When a silicon-on-oxygen substitution in bixbyite La2O3 is calculated with HSE06 (remark: an unsure finite-size correction), the ZPL energy for electron capture by the +6 charge state is 2.49 eV, the Franck-Condon shift d_FC for capture of an electron by a center of charge +6 is 0.79 eV, the mean phonon energy ħω for electron capture at q = +6 is 45 meV, the lower bound on the Huang–Rhys factor S for electron capture in charge state +6 is 17.8, the classical electron capture barrier ΔE_b (initial charge +6) is 0.91 eV and the peak emission energy E_em for electron capture at charge +6 (if radiative) is 1.70 eV.
We ran HSE06 on Re on Ge's site in cristobalite-like GeSe2 (I-42d) and found that its ZPL energy for electron capture by the +1 charge state is 1.59 eV, its Franck-Condon shift d_FC for capture of an electron by a center of charge +1 is 0.24 eV, its mean phonon energy ħω for electron capture at q = +1 is 26 meV, its lower bound on the Huang–Rhys factor S for electron capture in charge state +1 is 9.2, its classical electron capture barrier ΔE_b (initial charge +1) is 1.92 eV and its peak emission energy E_em for electron capture at charge +1 (if radiative) is 1.35 eV.